We ran PBEsol on monoclinic Al1 As1 P1 Sc1 (Cm) and found that its volume per atom is 24 A^3/atom.

When tetragonal Al3 Ba1 Zn1 (I4mm) is calculated with PBEsol, the C33 is 90.56 GPa, the C44 is 55.54 GPa, the isotropic Poisson ratio (VRH) is 0.209, the polycrystalline longitudinal elastic wave velocity vl is 5.118 km/s, the transverse acoustic velocity vT in polycrystalline form is 3.103 km/s and the elastic Debye temperature θD is 364.4 K.